DFT results

r²SCAN molecular dynamics gives the recoil ejection of SiF(OH) from the surface of rearranged form of amorphous SiO2 with OH, then modified (added HF: 0.7 per nm²) (kick along the outward normal to the group SiF(OH) as a whole, which has 2 Si-O bonds to the surface and whose Si lies 2.58 Å below the highest atom, 1.45 nm² cell at 0 K, one trajectory after a recoil of 15.68 eV) (remark: a learned potential made the glass) a polar angle of the SiFO(OH) flight direction upon escape from the surface of 41 degrees, a surface-parallel component of the SiFO(OH) translational energy at escape of 0.50 eV, a rotational and vibrational kinetic energy of SiFO(OH) on leaving the surface of 0.69 eV, an instantaneous kinetic energy of the substrate atoms as the SiFO(OH) breaks clear of 2.56 eV and a largest substrate-atom displacement u_max at the instant the emitted SiFO(OH) gets clear of 0.78 angstrom. r²SCAN molecular dynamics predicts that the recoil ejection of GaF from the surface of rearranged form of fluorinated β-Ga2O3(010), with terminal F and bridging F (collective outward surface-normal recoil of 14.49 eV on GaF with its co-shared ligands, 2 Ga-O, 3 Ga-F and 1 F-Ga substrate bonds, Ga 1.57 Å below the highest atom, 1.37 nm² cell, 0 K, one trajectory) has a polar angle of the GaF4 flight direction upon escape from the surface of 4 degrees, a surface-parallel component of the GaF4 translational energy at escape of 0.01 eV, a rotational and vibrational kinetic energy of GaF4 on leaving the surface of 1.64 eV, an instantaneous kinetic energy of the substrate atoms as the GaF4 breaks clear of 1.11 eV and a largest substrate-atom displacement u_max at the instant the emitted GaF4 gets clear of 0.37 angstrom. r²SCAN molecular dynamics predicts that the recoil ejection of SiO from the surface of β-Si3N4(10-10), initially bare, with 2 N replaced by 3 O at 3.0 per nm² (collective outward surface-normal recoil of 13.9 eV on SiO with its co-shared ligands, 2 Si-N, 1 Si-O and 1 O-Si substrate bonds, Si 0.88 Å below the highest atom, 1.32 nm² cell, 0 K, one trajectory) has a polar angle of the SiO2 flight direction upon escape from the surface of 47 degrees, a surface-parallel component of the SiO2 translational energy at escape of 0.61 eV, a rotational and vibrational kinetic energy of SiO2 on leaving the surface of 0.73 eV, an instantaneous kinetic energy of the substrate atoms as the SiO2 breaks clear of 2.19 eV and a largest substrate-atom displacement u_max at the instant the emitted SiO2 gets clear of 0.85 angstrom.